DFT results

Within vdW-DF-C09, orthorhombic cadmium antimonide (CdSb2) (space group Pna2_1) is found to have a bulk modulus B of 43 GPa.
TiSi2-type Al2Ru was studied in PET-OMat-S (machine-learned potential), where its bulk modulus B equals 164 GPa.
cubic iron antimonide (Fe3Sb) (space group Pm-3m) was studied in PBE, where its bulk modulus B equals 119 GPa.
monoclinic titanium aluminum nitride (Ti5Al3N8) (space group C2/m) was studied in PET-OMat-S (machine-learned potential), where its bulk modulus B equals 259 GPa.
wurtzite AsGa (space group P6_3mc) was studied in PBEsol, where its bulk modulus B equals 71 GPa. Experimentally, AsGa (F-43m) has a bulk modulus of 76.9 GPa.
Within PET-OMat-S (machine-learned potential), K2CdZnAs2 (space group P-6m2) is found to have a bulk modulus B of 27 GPa.
cubic intermetallic W6PtCo (space group Pm-3) was studied in PET-OMat-S (machine-learned potential), where its bulk modulus B equals 283 GPa.
monoclinic Pb5S3Se3Sn (space group Cm) was studied in PET-MAD-S 1.6 (machine-learned potential), where its bulk modulus B equals 50 GPa.
Within PET-MAD-S 1.6 (machine-learned potential), β-N2SZr2 is found to have a bulk modulus B of 159 GPa.
hexagonal ordered Si0.5Sn0.5 (space group P6_3mc) was studied in r2SCAN+D3(BJ)-ATM, where its bulk modulus B equals 65 GPa.
rhombohedral ordered In0.5Ga0.5S (space group R3m) was studied in PET-OMat-S+D3(BJ) (machine-learned potential), where its bulk modulus B equals 31 GPa.
Within PET-OMat-S (machine-learned potential), trigonal CHfN2Ti2 (space group P-3m1) is found to have a bulk modulus B of 247 GPa.
rhombohedral Sb2Te3 (space group R-3m) was studied in PET-MAD-S 1.6+D3(BJ) (machine-learned potential), where its bulk modulus B equals 29 GPa. Experiment gives Sb2Te3 (R-3m) a bulk modulus of 44.8 GPa (single crystal).
Within PET-OMat-S (machine-learned potential), trigonal gallium indium nitride (Ga2InN3) (space group P-3m1) is found to have a bulk modulus B of 188 GPa.
trigonal cobalt ruthenium silicide (Co2RuSi6) (space group P-3m1) was studied in PET-OMat-S (machine-learned potential), where its bulk modulus B equals 153 GPa.
Within PBE, monoclinic BaIP (space group Cc) is found to have a bulk modulus B of 26 GPa.
B1 InN was studied in PBEsol, where its bulk modulus B equals 182 GPa. As measured, it has a bulk modulus of 163 GPa (rock-salt, high-pressure phase, zero-pressure value, energy-dispersive XRD).
Within PET-OMat-S (machine-learned potential), trigonal ordered HgSe0.5Te0.5 (space group P3m1) (cell parameters taken from Cd2SeTe) is found to have a bulk modulus B of 41 GPa.
tetragonal lithium aluminum tin phosphide (LiAlSn2P4) (space group I-4) was studied in PET-OMat-S (machine-learned potential), where its bulk modulus B equals 53 GPa.
rhombohedral FNSr2 (space group R-3m) was studied in PET-MAD-S 1.6 (machine-learned potential), where its bulk modulus B equals 57 GPa.
Li2HgSn (space group F-43m) was studied in PBEsol, where its bulk modulus B equals 44 GPa.
Within MEAM (force field), monoclinic intermetallic MnFe2 (space group C2/m) is found to have a bulk modulus B of 147 GPa.
tetragonal ordered Sn0.2Si0.8C (space group I-4) was studied in PET-MAD-S 1.6 (machine-learned potential), where its bulk modulus B equals 194 GPa.
Within r²SCAN, trigonal indium gallium arsenide (In2GaAs3) (space group P3m1) (cell parameters taken from In2GaP3) is found to have a bulk modulus B of 96 GPa.
Within PBEsol, zinc-blende Sn0.5Ge0.5 is found to have a bulk modulus B of 53 GPa.
Within PET-OMAD-S (machine-learned potential), trigonal zirconium tungsten hafnium carbide (ZrWHfC3) (space group P3m1) is found to have a bulk modulus B of 266 GPa.
TiNi2Sb (space group P63/mmc) was studied in SevenNet-0 (machine-learned potential), where its bulk modulus B equals 144 GPa.
Within PBEsol, SnZrO3 (space group Pm-3m) is found to have a bulk modulus B of 171 GPa.
Within PET-OMat-S (machine-learned potential), monoclinic SeSnTeZn (space group Pm) is found to have a bulk modulus B of 17 GPa.
Mn2Co3Ni3 (space group P-4m2) was studied in PET-OMat-S (machine-learned potential), where its bulk modulus B equals 131 GPa.
Within PBEsol, Al2NP (space group R3m) is found to have a bulk modulus B of 111 GPa.
Within MACE-MPA-0 (machine-learned potential), double perovskite AgCs2F6In (space group Fm-3m) is found to have a bulk modulus B of 35 GPa.